First-principles data

Task: estimate the HSE06 result for Fr2Ag3I2Br3 (C2/m, #12) (remark: without LO-TO splitting).
Answer: highest-frequency Γ mode without LO–TO splitting 140 cm-1

Task: estimate the HISS result for Tl2H2I3Br (Fmm2) (+1% biaxial strain in the (001) plane, other dimensions held) (remark: without LO-TO splitting).
Answer: highest-frequency Γ mode without LO–TO splitting 1837 cm-1